DFT results

r2SCAN+rVV10 predicts that ordered Cs0.25Na0.25K0.5I (P2/m, No. 10) has a theoretical smallest valence-to-conduction band gap at the same k-point of 4.154 eV.

r²SCAN predicts that Cu2AuIn (P4/mmm, No. 123) has a Debye temperature from elastic wave velocities of 231.5 K.

HSE gives Al2S2Se (Imm2) (on the lattice of Ga2S2Se) a theoretical smallest valence-to-conduction band gap at the same k-point of 2.184 eV.

HISS gives rock-salt scandium monophosphide a D(E) averaged from about 0.2 eV below to about 0.2 eV above EF of 0.061 states/eV per atom.

rVV10 predicts that HgSnGaF6 (P3, No. 143) has an atomic volume of 14.8 Å³ per atom.

GGA-PBEsol predicts that Cu5Ni (P4/mmm, No. 123) has an enthalpy of formation of 0.01 eV atom⁻¹.

SevenNet-l3i5 (machine-learned potential) gives VGaF6 (R-3, No. 148) (+2.25% biaxial strain parallel to (0001), zero out-of-plane strain) an E(ε) − E(0) of 2.362 meV/atom and an average of the two in-plane principal stresses (tension taken as positive) of 1.251 GPa.

r²SCAN predicts that TiSi2C3 (Imm2, No. 44) has an atomic volume of 11.2 Å³ per atom.